Formula, Symmetry, Case, experimental value, Functional, Remark, Result
Co₃PtS₂Si, "R3̄m, #166", at 5 GPa, -, PBEsol, -, lattice parameter along the a axis 4.836 Å; lattice constant c 13.14 Å; ρ 8.685 g cm⁻³; nearest-neighbor distance averaged over all atoms 2.250 Å; shortest bond length from Co to its first coordination sphere 2.147 Å; longest Co bond length in the first coordination shell 2.147 Å
MnO₆RuSr₃, "R3̄c, #167", -, -, PBE+U, -, mean atomic volume 14 Å^3/atom
wurtzite zinc monoxide, "P6₃mc, #186", at 8 GPa, ZnO (P63mc) at ambient pressure: electronic permittivity 3.73, PBEsol, doubtful, average ε∞ 5.408
Pd3Pt2NiGe3, Pm, -, -, AM05, doubtful: it includes the strain energy of another functional's geometry, ΔHf -0.5 eV per atom
Ge₅Si₁₁, "Pm, #6", -0.5% biaxial strain in the (001) plane, -, Tersoff (force field), -, E_strained − E_unstrained 0.680 meV per atom; ⟨σ∥⟩ (tension positive) -1.048 GPa
Al₂NiRh, "P4/mmm, #123", -, -, SevenNet-0 (machine-learned potential), -, mean atomic volume 13 Å^3/atom
BiHf₂KO₆, "C2/m, #12", -, -, PBE, -, transverse wave speed cT in a polycrystalline solid 2.348 km s⁻¹; Debye temperature ΘD from the average sound velocity 295.1 K
N₅Nb₃Ta₂, "P6̄m2, #187", -, -, PBE, -, ΔHf -1.4 eV per atom
Mo₄S₅Se₃, "Cm, #8", -1.2% biaxial strain in the (100) plane, -, PBE+D3(BJ), -, mean atomic volume 18 Å^3/atom
GaInSSe, -, "2D sheet, -1% uniaxial strain along a shortest lattice vector", -, PET-OMat-S (machine-learned potential), -, E_strained − E_unstrained 0.566 meV per atom; uniaxial stress (tension positive) -0.555 N/m
Ni₂Sc, "Fd3̄m, #227", +0.5% biaxial strain in the (001) plane, -, PBEsol, -, ρ 6.790 g cm⁻³; nearest-neighbor distance averaged over all atoms 2.543 Å; shortest bond length from Ni to its first coordination sphere 2.408 Å; longest Ni bond length in the first coordination shell 2.421 Å; strain perpendicular to the (001) plane -0.562 %
MnMo2CoGe2, P3m1, -, -, SevenNet-l3i5 (machine-learned potential), -, ΔHf -0.1 eV per atom